Computed values

rutile SnO2 in P42/mnm, F_O-V_Sn pair, charge -2, spin 1/2, about C1 symmetry, nucleus: Sn with 6 O at 2.02 to 2.08 Å, 2.07 Å from the atom with the most spin | HSE06 hybrid DFT (remark: the isotropic part lacks core polarization) | principal ¹¹⁹Sn hyperfine value (smallest in size): 231 MHz | principal ¹¹⁹Sn hyperfine value (middle in size): 239 MHz | principal ¹¹⁹Sn hyperfine value (largest in size): 251 MHz